Simulation summary

When TiSn7O16 (space group Immm) is calculated with r2SCAN, the lattice contribution to the thermal conductivity at 300 K, maximized over direction (Boltzmann equation, r2SCAN functional) is 24.69 W m⁻¹ K⁻¹ and the lattice thermal conductivity enhancement on isotopic purification at 300 K (r2SCAN) is 3.02 %.